First-principles data

perovskite SrTiO3/SrSnO3 (110) superlattice, 1/1 cation-layer stacking, stress-free by PBEsol (remark: not checked against measurements) => energy relative to 0.5 perovskite SrTiO3 + 0.5 perovskite SrSnO3 58.0 meV per formula unit